DFT results

## Ti33GeSi14 (F222, no. 22)
r2SCAN results
volumetric mass density: 4.52 g cm⁻³
signed distance to the hull of all other phases (positive above): 33 meV per atom
crystal binding energy relative to isolated atoms: 5.30 eV per atom
density of states at the Fermi energy: 0.55 per eV per atom

## ScTi2Ru4Bi (I4/mmm, no. 139)
PBEsol results
volumetric mass density: 10.15 g cm⁻³
signed distance to the hull of all other phases (positive above): 134 meV per atom
density of states at the Fermi energy: 0.12 per eV per atom

## GeTa4Te4 (Pbam, no. 55)
r²SCAN+rVV10 results
net magnetization: 0.00 μB/atom

## TiPdGe (F-43m)
r2SCAN results
volumetric mass density: 7.28 g cm⁻³
signed distance to the hull of all other phases (positive above): 64 meV per atom
crystal binding energy relative to isolated atoms: 4.89 eV per atom